Compound	Space group	System	Functional	Remark	Result
SnTiZrSe6	-	iodine on the selenium site (ISe) (next to 2 Sn and 1 Ti) in a sheet, x_I = 16.7%	DFT-r2SCAN	-	DOS near EF (about ±0.4 eV) 0.248 states/eV per atom
In4CuAg	#97	-	r2SCAN+D4	-	DOS near EF (about ±0.4 eV) 0.356 states/eV per atom
Pt2RuNi3	#12	-	DFT-r2SCAN	-	DOS near EF (about ±0.4 eV) 0.954 states/eV per atom; spin polarisation in the vicinity of the Fermi level -43.01 %; maximum local spin moment 1.159 μB
NiFeP	#189	arsenic on the phosphorus site (AsP) (next to 3 Fe and 6 Ni), x_As = 11.1%	DFT-PBE	-	DOS near EF (about ±0.4 eV) 0.628 states/eV per atom; spin polarisation in the vicinity of the Fermi level -49.84 %; total spin moment per cell 11.02 μB; maximum local spin moment 1.364 μB
Nb2Ti3CN4	#8	tantalum on the niobium site (TaNb) (next to 2 C and 4 N), x_Ta = 16.7%	DFT-PBEsol	-	DOS near EF (about ±0.4 eV) 0.398 states/eV per atom
SnIn2Ag9	#10	-	DFT-r2SCAN	-	DOS near EF (about ±0.4 eV) 0.276 states/eV per atom
InAlFe6C2	#225	-	DFT-r2SCAN	-	DOS near EF (about ±0.4 eV) 0.717 states/eV per atom; spin polarisation in the vicinity of the Fermi level -53.52 %; maximum local spin moment 2.077 μB
Sn3Si5	R3m	neutral Si vacancy (site 2 of 5), 32-atom cell	DFT-PBE	-	DOS near EF (about ±0.4 eV) 0.149 states/eV per atom
MoGeSi	#107	tungsten on the molybdenum site (WMo), x_W = 20%	AM05	-	DOS near EF (about ±0.4 eV) 0.192 states/eV per atom
ZnLi	#65	-	PW91	-	DOS near EF (about ±0.4 eV) 0.308 states/eV per atom
beta-Ir2CeSi2	-	neutral vacant silicon site (VSi) (5-fold site), periodic cell with 30 atoms	DFT (LDA)	-	DOS near EF (about ±0.4 eV) 1.285 states/eV per atom; maximum local spin moment 0.000 μB
Li3Hg	#225	-	DFT-r2SCAN	-	DOS near EF (about ±0.4 eV) 0.400 states/eV per atom
NbTa2CN2	#1	-	DFT-PBEsol	-	DOS near EF (about ±0.4 eV) 0.229 states/eV per atom
Ba2TiNbO6	P4/mmm	Cl substituting for O (next to 1 Nb and 1 Ti), 16.7% Cl	DFT-r2SCAN	-	DOS near EF (about ±0.4 eV) 0.326 states/eV per atom
Pt8Ge3Si5	#8	neutral platinum on the germanium site (PtGe) (site 2 of 3), periodic cell with 32 atoms	DFT-PBEsol	-	DOS near EF (about ±0.4 eV) 0.255 states/eV per atom
In3AsSb2	#164	-	PBE+D3(BJ)	-	DOS near EF (about ±0.4 eV) 0.481 states/eV per atom
NiPd5Te6	#164	bismuth on the tellurium site (BiTe) (site 2 of 3), x_Bi = 16.7%	SCAN	-	DOS near EF (about ±0.4 eV) 0.519 states/eV per atom
Ge3C	#156	neutral vacant germanium site (VGe) (site 6 of 6), periodic cell with 32 atoms	DFT-PBEsol	-	DOS near EF (about ±0.4 eV) 0.176 states/eV per atom
Sn2SSe2Te	P3m1	-	revPBE+D3(BJ)	-	DOS near EF (about ±0.4 eV) 0.248 states/eV per atom
VTaTi2O8	#1	-	DFT-PBE	-	DOS near EF (about ±0.4 eV) 0.343 states/eV per atom; spin polarisation in the vicinity of the Fermi level 83.53 %; maximum local spin moment 1.323 μB; mixing energy relative to TiVO4 and TiTaO4 in the Pc structure -42.28 meV/atom
TaTi5C4Si2	P3m1	Ga substituting for Si (12-fold site), 16.7% Ga	DFT-PBEsol	-	DOS near EF (about ±0.4 eV) 0.301 states/eV per atom
WZrO4	#7	-	optB88-vdW	-	DOS near EF (about ±0.4 eV) 0.379 states/eV per atom
NbHf3O8	C222	-	DFT-PBEsol	doubtful	DOS near EF (about ±0.4 eV) 0.328 states/eV per atom
NbWSe2Te2	#156	-	optB88-vdW	-	DOS near EF (about ±0.4 eV) 0.462 states/eV per atom
SnSi5C3Ge3	#6	-	LAK	-	DOS near EF (about ±0.4 eV) 0.060 states/eV per atom
SbVTe4	-	2D sheet	DFT-PBEsol	-	DOS near EF (about ±0.4 eV) 0.554 states/eV per atom; spin polarisation in the vicinity of the Fermi level 30.62 %; maximum local spin moment 1.192 μB
Zr4As5P3	#6	antimony on the arsenic site (SbAs) (site 3 of 5), x_Sb = 20%	vdW-DF-cx	-	DOS near EF (about ±0.4 eV) 0.197 states/eV per atom
Ni5FeO6	#12	copper on the nickel site (CuNi) (site 1 of 3), 1 out of 10	DFT-PBE	not the ground state; doubtful	DOS near EF (about ±0.4 eV) 0.594 states/eV per atom; spin polarisation in the vicinity of the Fermi level -33.45 %; total spin moment per cell 25.12 μB
AuCuSn2	P-3m1	-	DFT (LDA)	-	DOS near EF (about ±0.4 eV) 0.346 states/eV per atom
GaAs	#164	silicon on the gallium site (SiGa), 1 out of 18	DFT-PBE	-	DOS near EF (about ±0.4 eV) 0.462 states/eV per atom
ZrHfCN	#160	-	r2SCAN+rVV10	-	DOS near EF (about ±0.4 eV) 0.216 states/eV per atom
NiPdSi2	#31	neutral vacant silicon site (VSi) (site 1 of 2), periodic cell with 32 atoms	DFT-r2SCAN	-	DOS near EF (about ±0.4 eV) 0.257 states/eV per atom